Li2ZnGeS4 [Pmn21] by HSE → calculated least direct gap 3.43 eV, density 2.90 g/cm³; vs observed: Li2ZnGeS4 (α, orthorhombic): density = 2.922 g/cm³ (X-ray density); Li2ZnGeS4 (β, monoclinic, Pc): band gap = 3.49 eV
ScMg3 [Pm-3n] by r²SCAN → volume 23.6 Å³/atom